Simulation summary

[r2SCAN ΔSCF on r2SCAN+rVV10 geometries] hydroxylated α-Al2O3(0001) (15.3 bridging OH/nm²), F atom (bonded to Zr; accepting an H bond from O; one of 3 alike) of intact adsorbed ZrF4, coverage 0.73 per nm² (remark: its lab check passed, but had no case like this): core-level F 1s binding energy (from the vacuum level of the adsorbate-free surface, calibrated to one measured line) = 688.33 eV
[RPBE ΔSCF on r2SCAN+rVV10 geometries] bare Co(0001) surface, F atom (in F5Mo; bonded to Mo, and to Co of the surface; F-Mo 2.04 Å, F-surface Co 2.02 Å; one of 2 alike) of reacted MoF6 (split into F5Mo (on Co) and F (on Co)), coverage 1.19 per nm² (remark: its lab check passed, but had no case like this; other products may be lower): core-level F 1s binding energy (from the Fermi level, calibrated to one measured line) = 683.55 eV
[HSE06 ΔSCF on r2SCAN+rVV10 geometries] fluorinated bixbyite In2O3(111), with 10.1 F per nm², surface F atom (bonded to 3 In; 1.2 Å below the surface's top heavy atom; one of 4 alike) (remark: its lab check passed, but had no case like this; one of several forms of this termination): core-level F 1s binding energy (from the vacuum level, calibrated to one measured line) = 691.27 eV
[r2SCAN ΔSCF on r2SCAN+rVV10 geometries] TiN(111) covered by 2/3 ML O + 1/3 ML OH, both on the N sites that continue the bulk lattice, F atom (bonded to Mo; F-Mo 1.84 Å) of intact adsorbed MoF6, coverage 1.08 per nm² (remark: its lab check passed, but had no case like this; an idealized termination; may be in another magnetic state; a bond of the surface opens): core-level F 1s binding energy (from the Fermi level, calibrated to one measured line) = 683.95 eV
[HSE06 ΔSCF on r2SCAN+rVV10 geometries] α-quartz SiO2(0001) surface at a geminal hydroxyl coverage of 9.7 nm⁻², F atom (bonded to O of the surface; accepting an H bond from O) of reacted F2 (split into FHO (with OH from the slab, with no bond to the surface) and F (on Si)), coverage 0.70 per nm² (remark: its lab check passed, but had no case like this; other products may be lower; less sure, as electrons probably drifted into a level that the hole pulls down): core-level F 1s binding energy (from the vacuum level of the adsorbate-free surface, calibrated to one measured line) = 693.13 eV
[PBEsol ΔSCF on r2SCAN+rVV10 geometries] bare Ru(0001), F atom (bonded to W; F-W 1.86 Å) of intact adsorbed WF6, coverage 0.99 per nm² (remark: its lab check passed, but had no case like this): core-level F 1s binding energy (from the Fermi level, calibrated to one measured line) = 683.94 eV
[PBEsol ΔSCF on r2SCAN+rVV10 geometries] Mo(110)-(2×1)-O (θ = 1/2, 3-fold hollow sites), F atom (in C2F3O2; bonded to C; one of 3 alike) of reacted CF3COOH (split into C2F3O2 (on Mo) and H (on Mo)), coverage 0.89 per nm² (remark: its lab check passed, but had no case like this; other products may be lower): core-level F 1s binding energy (from the Fermi level, calibrated to one measured line) = 687.99 eV
[RPBE ΔSCF on r2SCAN+rVV10 geometries] RuAl(110) (clean surface), F atom (bonded to Al and Ru of the surface) of reacted SF4 (split into FS (on Ru), F (on Al) and 2 × F (on Al and Ru)), coverage 1.00 per nm² (remark: its lab check passed, but had no case like this; other products may be lower): core-level F 1s binding energy (from the Fermi level, calibrated to one measured line) = 684.11 eV
[HSE06 ΔSCF on r2SCAN+rVV10 geometries] gaseous hexafluoroethane (C2F6), F atom (bonded to C; one of 6 alike), isolated molecule: core-level F 1s binding energy (from the vacuum level, calibrated to one measured line) = 695.15 eV, core-level F 1s binding-energy shift (relative to F bonded to H in gaseous HF) = 0.84 eV
[r2SCAN ΔSCF on r2SCAN+rVV10 geometries] Si(100)-(2×1), with one OH and one H on each dimer, and every OH on the same side of the row, F atom (bonded to Si of the surface; one of 2 alike) of reacted SF6 (split into F4S (with no bond to the surface) and 2 × F (on Si)), coverage 0.85 per nm² (remark: its lab check passed, but had no case like this; other products may be lower): core-level F 1s binding energy (from the vacuum level of the adsorbate-free surface, calibrated to one measured line) = 690.16 eV
[PBEsol ΔSCF on r2SCAN+rVV10 geometries] AlN(0001) with 0.75 F per top-layer Al atom, surface F atom (bonded to H and Al; donating an H bond to Cl; level with the adsorbate-free surface's top heavy atom) beside reacted HCl (split into Cl (on Al) and H (on F)), coverage 1.00 per nm² (remark: its lab check passed, but had no case like this; the slab has an unscreened polarization field; the slab's own field lowers the top's lines by roughly 0.55 eV against the substrate's; other products may be lower): core-level F 1s binding energy (from the vacuum level of the adsorbate-free surface, calibrated to one measured line) = 693.34 eV
[r2SCAN ΔSCF on r2SCAN+rVV10 geometries] bare NiSi(010), in the setting Pnma, whose b is the shortest axis, F atom (bonded to Si of the surface) of reacted SiF4 (split into F3Si (on Si) and F (on Si)), coverage 0.89 per nm² (remark: its lab check passed, but had no case like this; the thin slab distorts; the surface is metastable, as it has a lower form; other products may be lower): core-level F 1s binding energy (from the Fermi level, calibrated to one measured line) = 685.07 eV